| Crystal | Theory | Shortest interfacial C–Ni bond, adsorbate C to surface Ni [Å] | Shortest interfacial N–Ni bond, adsorbate N to surface Ni [Å] | Largest C-C bond length inside the adsorbate [Å] | Largest C-N bond length inside the adsorbate [Å] |
|---|---|---|---|---|---|
| CH₃CH(CH₃)NCHCNC(CH₂)CH₃/Ni(111) | rev-vdW-DF2 | 1.87 | 1.91 | 1.53 | 1.50 |